Simulation summary

With r2SCAN+rVV10, we obtain for the AlN(10-10)-supported Ni_3 cluster (bare support) (minimum-energy piled-up or vertical arrangement) (remark: the heaped form may be barely stable, or a saddle) a d_min(Ni-Ni) in the cluster of 2.22 Å, a minimum distance to surface N atoms of 1.88 Å, a qB(cluster) of -0.28 e, a net spin magnetization of the cluster by Hirshfeld partitioning of 2.1 μ_B and a cluster–support adhesion energy, E_adh (gas-phase cluster fixed in the adsorbed geometry as reference, positive for binding) of 5.22 eV. Calculations on a 4-atom Ni cluster on bare α-Al2O3(0001) (lowest flat-lying form) with r2SCAN+rVV10 (remark: the flat form isn't level) yield a d_min(Ni-Ni) in the cluster of 2.23 Å, a minimum distance to surface O atoms of 1.97 Å, a qB(cluster) of -0.04 e, a net spin magnetization of the cluster by Hirshfeld partitioning of 3.9 μ_B and a cluster–support adhesion energy, E_adh (gas-phase cluster fixed in the adsorbed geometry as reference, positive for binding) of 5.08 eV. With r2SCAN+rVV10, we obtain for graphene-supported Ni_3 cluster (energetically preferred flat adsorption geometry) a d_min(Ni-Ni) in the cluster of 2.26 Å, a minimum distance to surface C atoms of 2.03 Å, a qB(cluster) of 0.68 e, a net spin magnetization of the cluster by Hirshfeld partitioning of 2.3 μ_B and a cluster–support adhesion energy, E_adh (gas-phase cluster fixed in the adsorbed geometry as reference, positive for binding) of 1.82 eV. With PBEsol, we obtain for a 5-atom Ni cluster on θ-TaN(0001) with a full layer of NH in the sites of the next N (minimum-energy piled-up or vertical arrangement) (remark: an idealized termination) a d_min(Ni-Ni) in the cluster of 2.13 Å, a minimum distance to surface N atoms of 1.89 Å, a qB(cluster) of 0.81 e, a net spin magnetization of the cluster by Hirshfeld partitioning of 3.2 μ_B and a cluster–support adhesion energy, E_adh (gas-phase cluster fixed in the adsorbed geometry as reference, positive for binding) of 4.80 eV. Calculations on the TiN(100)-supported Ni_4 cluster (bare support) (minimum-energy piled-up or vertical arrangement) with r2SCAN+rVV10 yield a d_min(Ni-Ni) in the cluster of 2.25 Å, a minimum distance to surface N atoms of 1.80 Å, a qB(cluster) of -0.47 e, a net spin magnetization of the cluster by Hirshfeld partitioning of 0.9 μ_B and a cluster–support adhesion energy, E_adh (gas-phase cluster fixed in the adsorbed geometry as reference, positive for binding) of 6.94 eV.